formula	symmetry	case	method	remark	result
AgAl2CuTe4	#121	-	DFT (r2SCAN)	-	hole effective mass mh* harmonically averaged over directions 0.288 mₑ; G_VRH 21.45 GPa; VRH-averaged elastic modulus E 56.64 GPa; C11 71.31 GPa; C12 45.35 GPa; C13 42.46 GPa
LTO lanthanum cuprate	-	K(La), sublattice concentration 1/8	DFT-LDA	-	density of states N(E) averaged over approximately EF ± 0.4 eV 0.242 states/eV per atom
Ba2F6Mg (100)	#139	6.0 Å thick film	DFT (PBEsol)	-	EA 1.61 eV
Au4MgTi	-	thin (010)-oriented layer, approximately 9 Å in thickness, {001}-oriented in the parent tetragonal frame, copper in place of the outermost gold	DFT (r2SCAN)	-	computed band-gap energy 0.00 eV
ScHCl	R-3m	-	HSE12s	-	density of states N(E) averaged over approximately EF ± 0.4 eV 0.186 states/eV per atom
Ba7Ca	Fm-3m	neutral Ba vacancy (next to 10 Ba and 2 Ca), 32-atom cell, Ba-rich	hybrid DFT (HSE06)	doubtful: it includes the strain energy of another functional's geometry	formation energy E_f 1.01 eV
Bi2CaIn2 (0001)	#194	9.2 Å thick film	PET-OMAD-S (machine-learned potential)	-	specific surface energy 0.51 J/m²
trinickel silicide	#139	neutral V(Ni) (site 3 of 3), 32-atom simulation cell	hybrid DFT (HSE06)	-	density of states N(E) averaged over approximately EF ± 0.4 eV 0.519 states/eV per atom
LiMgBN2	I-4m2	(100) surface, 3.8 Å film	HSEsol	-	EA 1.87 eV
Al3Cu2Sr4 (110)	#12	11.7 Å thick film	DFT (r2SCAN)	-	computed band-gap energy 0.00 eV
Co2PdTi2 (101)	#127	9.3 Å thick film	rev-vdW-DF2	-	density of states N(E) averaged over approximately EF ± 0.2 eV 0.941 states/eV per atom
Hf2Se6Sn	#12	atomically thin sheet, 2 ML	DFT (r2SCAN)	-	ionization potential (IP) 6.09 eV
AgCuK2Mg2Se4	#2	-	DFT (r2SCAN)	doubtful: the cell and its end members may not have kept one structure	excess enthalpy over a mechanical mixture of P2/c KMgCuSe2 and P2/c KMgAgSe2 -0.523 meV per atom
Cu2CdSiS4	Pmn21	Au substituting for Si, 1 in 4	r2SCAN+rVV10	-	ΔE_sub 3.70 eV
Sb4SeTe5	Cm	neutral Te vacancy (site 2 of 5), 30-atom cell, from the pure elements	DFT-LDA	doubtful: it includes the strain energy of another functional's geometry	formation energy E_f 1.68 eV
CrO6Pd2	-	neutral Cr(Pd) in a sheet, 27-atom simulation cell	DFT (r2SCAN)	-	total spin magnetic moment of the cell 8 Bohr magnetons; largest atomic spin magnetic moment 1.969 Bohr magnetons
Na	Im-3m	(111) surface, 14.5 Å film	DFT (r2SCAN)	-	nearest-neighbor distance averaged over all atoms 3.584 Å; film thickness (nucleus to nucleus) 13.23 Å; shortest interatomic distance 3.567 Å
Cu9In2Mg	#12	neutral V(Cu) (site 2 of 3), 36-atom cell, chemical potentials of the pure elements	PET-OMAD-S (machine-learned potential)	-	formation energy E_f 0.99 eV
Cu3MgNi2	#12	Pt(Cu), sublattice concentration 1/18	rev-vdW-DF2	doubtful: it includes the strain energy of another functional's geometry	ΔE_sub -0.83 eV
strontia (10-11)	#194	14.9 Å thick film	rVV10	-	ionization potential (IP) 4.64 eV
Hf5Si3	#193	Ca(Hf) (15-fold site), sublattice concentration 1/20	OFR2	doubtful: it includes the strain energy of another functional's geometry	ΔE_sub 1.31 eV
FeP4Ru (110)	#10	12.2 Å thick film	N12	doubtful: it includes the strain energy of another functional's geometry	specific surface energy 1.63 J/m²
Hg2Zn2OF6	Fd-3m	neutral Ar interstitial, 44-atom cell, from the pure elements	DFT (PBEsol)	-	formation energy E_f 3.37 eV
SSb6Te8	#8	neutral Te(Sb) (site 2 of 4), 30-atom simulation cell	HSE06+D3(BJ)	-	computed energy gap between occupied and unoccupied states 0.000 eV